Computed values

crystal & space group & system & theory & remark & result \\
\hline
chalcopyrite As2BeSn & - & Sn interstitial (Sn_i) & r²SCAN with HSE06 band edges & further charges may be stable & (3+/2+) charge transition level above the VBM 0.29 eV; (3+/2+) charge transition level below the CBM 1.04 eV; (2+/0) charge transition level above the VBM 0.47 eV; (2+/0) charge transition level below the CBM 0.87 eV \\
trigonal MoSSe & P-3m1, no. 164 & - & r²SCAN+rVV10 & - & lattice strain on going from bulk to free-standing monolayer 0.0 %; interlayer d-spacing of the bulk 6.39 Å; shortest interlayer contact distance d_min 3.61 Å \\
bulk 2H-S2W & P6_3/mmc, no. 194 & diffusion of S-site Cl via S vacancies, singly positive & HSE & At the highest saddle the closed shell isn't the lowest electronic state & migration energy barrier E_mig (for transport at least along [1 0 0]) 3.38 eV; highest transition state energy for dopant hopping 3.27 eV \\
zircon-type HoO4V & - & (100)-oriented surface, terminated by O over HoVO2 & r²SCAN & - & change in distance of the outermost O atoms from the slab midplane on relaxation -0.06 Å \\
Cs3Nb2Br9 & P63/mmc & (0001) surface, ending in Cs over 3 Br & r²SCAN+rVV10 & - & computed surface gap 0.71 eV \\
trigonal Li4P2S6 & P-3m1, no. 164 & vacant S site (Va_S), site 6i at 0.44 0.56 0.75 & DD-RSH-CAM & - & (2+/1+) charge transition level above the VBM 0.63 eV; (2+/1+) charge transition level below the CBM 3.79 eV; (1+/0) charge transition level above the VBM 0.97 eV; (1+/0) charge transition level below the CBM 3.45 eV \\
Gd6BiO12 & R-3 & (21-34) surface, ending in GdO3 over Gd4BiO6 & r²SCAN & - & WF 5.13 eV \\
orthorhombic Gd2O5Ti & Pnma, no. 62 & (001)-oriented surface, terminated by O over Gd & r²SCAN & - & surface energy per unit area 1.37 J/m2 \\
tetragonal ordered Mg0.5Zn0.5Te & I-42d, no. 122 & Te-on-Zn antisite (Te_Zn), in the growth that favours it most & r²SCAN+rVV10 with HSE06 band edges & - & formation energy ΔEf with the Fermi level at the center of the bandgap 1.75 eV \\
triclinic C10H13O11Pr & P-1, no. 2 & (111)-oriented surface, terminated by H over H2O, from the bulk band edges & HSE & 4f levels left out & electron affinity χ 2.81 eV \\
cubic ordered Mg0.25Cd0.75O & P-43m, no. 215 & In atom occupying a Cd lattice site (In_Cd) & r²SCAN with HSE06 band edges & Its formation energy is below zero at every Fermi level, so either the crystal takes up this defect in bulk, or a competing phase that would limit it isn't listed & (1+/0) charge transition level above the VBM 1.80 eV; (1+/0) charge transition level below the CBM 0.03 eV \\
monoclinic Cu2H2KO10S2 & C2/m, no. 12 & (20-1)-oriented surface, terminated by O over SO and H & r²SCAN & - & change in distance of the outermost O atoms from the slab midplane on relaxation -0.29 Å \\
orthorhombic CuHg2InS4 & Pmn2_1, no. 31 & Li atom occupying a Hg lattice site (Li_Hg), in the growth that favours it most & r²SCAN with HSE06 band edges & - & formation energy ΔEf with the Fermi level at the center of the bandgap 0.44 eV \\
triclinic CdCON2H4Cl2 & P-1, no. 2 & Eu atom occupying a Cd lattice site (Eu_Cd) & r²SCAN+rVV10 with HSE06 band edges & - & (1+/0) charge transition level above the VBM 2.07 eV; (1+/0) charge transition level below the CBM 3.18 eV; (0/2−) charge transition level above the VBM 4.70 eV; (0/2−) charge transition level below the CBM 0.56 eV \\
layered antiperovskite I2Na4O & - & (001)-oriented surface, terminated by I over Na, from the bulk band edges & HSE & - & electron affinity χ 1.83 eV \\
lakargiite (CaO3Zr) & - & vacant Ca site (Va_Ca) & r²SCAN with HSE06 band edges & further charges may be stable & (4+/3+) charge transition level above the VBM 0.01 eV; (4+/3+) charge transition level below the CBM 5.63 eV; (3+/2+) charge transition level above the VBM 0.78 eV; (3+/2+) charge transition level below the CBM 4.87 eV; (2+/2−) charge transition level above the VBM 1.22 eV; (2+/2−) charge transition level below the CBM 4.42 eV \\